Task: estimate the r²SCAN result for an In atom (bonded to 5 O; 3.74 Å from the defect) at interstitial H (charge -1; as H on metal; nearest metals In at 1.7 Å, In at 2.4 Å, In at 3.1 Å, Zn at 3.3 Å and Zn at 3.6 Å) in amorphous In-Ga-Zn-O (In:Ga:Zn = 4:2:3) (remark: such values missed their lab check, which had only other elements; a learned potential made the glass; usually not the lowest form at this charge).
Answer: quadrupole coupling C_Q of ¹¹⁵In 109 MHz and field-gradient asymmetry η 0.33

Task: estimate the LAK on r2SCAN geometries result for an In atom (bonded to 5 O and 1 H; to 5 O without the defect; 1.90 Å from the defect) at an O vacancy holding one H (charge +1; as H on metal; the missing O was bonded to 1 In and 2 Ga; nearest metals Ga at 1.9 Å, In at 2.0 Å, Ga at 2.9 Å, In at 3.1 Å and Zn at 3.3 Å) in amorphous In-Ga-Zn-O (In:Ga:Zn = 1:2:1) (remark: such values missed their lab check, which had only other elements; a learned potential made the glass; includes a lasting rearrangement of the glass).
Answer: quadrupole coupling C_Q of ¹¹⁵In 294 MHz

Task: estimate the HSE06 on r2SCAN geometries result for an In atom (bonded to 6 O; 2.74 Å from the defect) at an O vacancy holding two H (charge +2; as one H on metal and a hydroxyl; the missing O was bonded to 4 In; nearest metals In at 2.0 Å, In at 2.1 Å, In at 2.4 Å, In at 2.6 Å and In at 3.5 Å) in amorphous In-Zn oxide (In:Zn = 1:1) (remark: such values missed their lab check, which had only other elements; a learned potential made the glass).
Answer: quadrupole coupling C_Q of ¹¹⁵In -262 MHz

Task: estimate the LAK on r2SCAN geometries result for an In atom (bonded to 5 O at 2.06 to 2.22 Å) in non-crystalline InGaZnO4 (quenched sample no. 5, free of defects) (remark: such values missed their lab check, which had only other elements; a learned potential made the glass; the sign means little, as η is near 1).
Answer: quadrupole coupling C_Q of ¹¹⁵In -213 MHz

Task: estimate the LAK on r2SCAN geometries result for an In atom (neighbours O at 2.04, 2.07, 2.07 and 2.12 Å; nearest metal Zn at 3.23 Å; 2.21 Å from the defect) at an O vacancy (charge +2; the missing O was bonded to 3 In and 1 Zn; nearest metals In at 2.2 Å, In at 2.6 Å, Zn at 2.7 Å, In at 2.7 Å and In at 3.3 Å) in amorphous In-Ga-Zn-O (In:Ga:Zn = 2:1:1) (remark: such values missed their lab check, which had only other elements; a learned potential made the glass; includes a lasting rearrangement of the glass).
Answer: quadrupole coupling C_Q of ¹¹⁵In 294 MHz and field-gradient asymmetry η 0.26

Q: What does HSE06 on r2SCAN geometries give for an In atom (bonded to 6 O at 2.06 to 2.27 Å) in amorphous In-Zn mixed oxide with a molar In-to-Zn ratio of 1:5 (quenched sample no. 1, free of defects) (remark: such values missed their lab check, which had only other elements; a learned potential made the glass)?
A: The quadrupole coupling C_Q of ¹¹⁵In is -197 MHz.

Task: estimate the LAK on r2SCAN geometries result for an In atom (bonded to 5 O; 2.77 Å from the defect) at an O vacancy holding two H (charge 0; as two H on metals; the missing O was bonded to 4 In; nearest metals In at 2.1 Å, In at 2.2 Å, In at 2.7 Å, In at 3.0 Å and In at 3.5 Å) in amorphous In-Zn mixed oxide with a molar In-to-Zn ratio of 2:1 (remark: such values missed their lab check, which had only other elements; a learned potential made the glass; the structure isn't a minimum in HSE06).
Answer: quadrupole coupling C_Q of ¹¹⁵In 116 MHz

Task: estimate the r2SCAN with semicore states result for an In atom (bonded to 5 O at 2.05 to 2.40 Å) in amorphous In-Ga-Zn-O (In:Ga:Zn = 3:2:1) (quenched sample no. 1, free of defects) (remark: such values missed their lab check, which had only other elements; a learned potential made the glass).
Answer: quadrupole coupling C_Q of ¹¹⁵In 197 MHz

Task: estimate the r²SCAN result for an In atom (bonded to 6 O; 3.36 Å from the defect) at interstitial H (charge -1; as a hydroxyl; nearest metals Zn at 2.3 Å, Ga at 2.5 Å, In at 2.5 Å, Zn at 2.7 Å and Ga at 2.8 Å) in amorphous In-Ga-Zn oxide (In:Ga:Zn = 4:1:1) (remark: such values missed their lab check, which had only other elements; a learned potential made the glass; it may ionize in a larger cell; metals trap two of the electrons, and in HSE06 such forms are almost never as stable as charge +1).
Answer: quadrupole coupling C_Q of ¹¹⁵In -173 MHz and field-gradient asymmetry η 0.83

Task: estimate the r2SCAN with semicore states result for an In atom (bonded to 5 O at 2.09 to 2.34 Å) in amorphous In-Ga-Zn-O (In:Ga:Zn = 3:1:2) (quenched sample no. 5, free of defects) (remark: such values missed their lab check, which had only other elements; a learned potential made the glass; the sign means little, as η is near 1).
Answer: quadrupole coupling C_Q of ¹¹⁵In 196 MHz

Task: estimate the LAK on r2SCAN geometries result for an In atom (with a share of the trapped electrons; neighbours O at 2.18, 2.18, 2.18 and 2.21 Å; nearest metal In at 2.82 Å; 1.88 Å from the defect) at an O vacancy holding one H (charge -1; as H on metal; the missing O was bonded to 2 In and 1 Ga; nearest metals In at 1.4 Å, In at 1.9 Å, Ga at 2.2 Å, In at 3.4 Å and In at 3.4 Å) in amorphous In-Ga mixed oxide with a molar In-to-Ga ratio of 2:1 (remark: such values missed their lab check, which had only other elements; a learned potential made the glass; metals trap two of the electrons, and in HSE06 such forms are almost never as stable as charge +1).
Answer: quadrupole coupling C_Q of ¹¹⁵In 285 MHz and field-gradient asymmetry η 0.76

Task: estimate the HSE06 on r2SCAN geometries result for an In atom (bonded to 6 O at 2.11 to 2.35 Å) in amorphous In-Ga-Zn oxide (In:Ga:Zn = 3:1:1) (defect-free, quenched sample 3) (remark: such values missed their lab check, which had only other elements; a learned potential made the glass).
Answer: quadrupole coupling C_Q of ¹¹⁵In 176 MHz